First-principles data

crystal, space group, functional, result
tetragonal Al₄As₄InSb, "I4̄m2, no. 119", r²SCAN, m_h* (harmonic average over directions) 0.223 m0
tetragonal Al₄AsNPSb, "I4̄, no. 82", r²SCAN, ΔH_f -0.64 eV per atom